Calculated properties

Crystal; Symmetry; System; Method; Remark; Surface energy γ [J m-2]
As1 Bi1 Ca1 O6 Zn1 (100); Pnma, orthorhombic; -; DFT-r2SCAN; -; 0.9
Na14Cd3Sb4O20; P-1; (11-1) surface; DFT-r2SCAN; may be polar; 0.8
LaNiAl; P-62m; (20-21) surface, no spin; DFT-r2SCAN; -; 1.1
Ac3 C1 Sn1 (210); Pm3̄m, cubic; -; r²SCAN+rVV10; perhaps lowered by a distortion; 0.9
Ru3IrGaGe3; R3; (3-2-12) surface; DFT-r2SCAN; -; 1.9
Ge2 I24 Mn13 (101̄0); P3̄1c, trigonal; -; r²SCAN+U+rVV10; -; 0.2
BaSrTi2O6; Fm-3m; (100) surface; DFT-r2SCAN; -; 1.2
RbOCN; Ima2; (110) surface; DFT-r2SCAN; -; 0.2
In3 Se7 W2 (101̄3); P6̄, hexagonal; -; r²SCAN+rVV10; perhaps lowered by a distortion; 0.7
Ac1 Sn3 (101̄2); P6₃/mmc, hexagonal; -; DFT-r2SCAN; -; 0.5
Ga13 In2 O24 Rh1 (110); P1, triclinic; -; DFT-r2SCAN; -; 0.7
perovskite-type CdGeO₃ (112); -; -; DFT-r2SCAN; -; 1.1
YPtSb; F-43m; (100) surface; DFT-r2SCAN; -; 1.2
Cu4 Mg1 Y1 (311); F4̄3m, cubic; -; DFT-r2SCAN; -; 1.4
chalcopyrite LiInTe₂ (100); I4̄2d, tetragonal; -; DFT-r2SCAN; perhaps lowered by a distortion; 0.4
ZnB2O4; I-4; (101) surface; DFT-r2SCAN; may be polar; 1.3
Al2 S2 Te1 (114); I4₁md, tetragonal; -; r²SCAN+rVV10; perhaps lowered by a distortion; 0.8
B2 Ba2 Ca1 N4 (011̄2); R3̄m, rhombohedral; -; DFT-r2SCAN; may be polar; 1.0
As1 Dy15 O24 (113̄); P1, triclinic; -; DFT-r2SCAN; -; 1.1
Mo4 Ta3 W5 (111); C2/m, monoclinic; -; DFT-PBEsol; -; 3.6
Rh3In5GaTe; Fmm2; (101) surface; DFT-r2SCAN; -; 0.9
Ag1 Cu2 P1 Se4 (110); I4̄, tetragonal; -; r²SCAN+rVV10; -; 0.5
Li1 Os4 Ta3 (022̄1); R3̄m, rhombohedral; -; DFT-r2SCAN; -; 3.3
Mo2 P1 (101̄); P2₁/m, monoclinic; -; DFT-r2SCAN; -; 2.4
Co1 Ru1 (111); Pmma, orthorhombic; -; RPBE; -; 2.3
Cu3 O4 V1 (112); I4̄2m, tetragonal; -; r²SCAN+rVV10; -; 0.6
Bi8 Pd3 Rh1 (31̄2̄1); R3̄, rhombohedral; -; r²SCAN+rVV10; perhaps lowered by a distortion; 0.8
P1 Sb1 Sn1 Zn1 (111̄); Cc, monoclinic; -; r²SCAN+rVV10; -; 0.7
B12 V5 (001); C2/m, monoclinic; -; DFT-r2SCAN; -; 1.6
ordered Sn₀.₈₇₅Ge₀.₁₂₅O₂ (110); Immm, orthorhombic; -; DFT-r2SCAN; -; 1.4
Ca1 Sn1 (101); Cmcm, orthorhombic; -; DFT-PBEsol; -; 0.7
C53 O1 (101̄4); R3m, rhombohedral; -; DFT-r2SCAN; may be polar; 3.9